Calculations on A15 V<sub>3</sub>Ge (under uniaxial strain of +1.5% in the [001] direction) with DFT-LDA yield a DOS within ~0.2 eV of E<sub>F</sub> of 1.447 states/eV per atom.
Calculations on CaCd2 [I4/mmm] with LAK yield a DOS within ~0.2 eV of E<sub>F</sub> of 0.429 states/eV per atom.
With r²SCAN, we obtain for AgInV<sub>2</sub>O<sub>6</sub> [P4/mmm, No. 123] a DOS within ~0.2 eV of E<sub>F</sub> of 0.285 states/eV per atom and a degree of spin polarisation around E<sub>F</sub> of 45.66 %.
With GGA-PBEsol, we obtain for InGaAsSb [P3m1, No. 156] a DOS within ~0.2 eV of E<sub>F</sub> of 0.123 states/eV per atom.